First-principles data

compound & symmetry & functional & result \\
\hline
Rh₄Pt₅Zn & P4/mmm, No. 123 & r2SCAN & imaginary part of the interband dielectric function at 0.5 eV 220; imaginary part of the interband dielectric function at 0.75 eV 111; imaginary part of the interband dielectric function at 1 eV 61; imaginary part of the interband dielectric function at 1.25 eV 45; imaginary part of the interband dielectric function at 1.5 eV 35; imaginary part of the interband dielectric function at 2 eV 24 \\
Ni₃Sb₂Se₂ & C2/m, No. 12 & r2SCAN & imaginary part of the interband dielectric function at 3 eV 12; imaginary part of the interband dielectric function at 5 eV 7.0 \\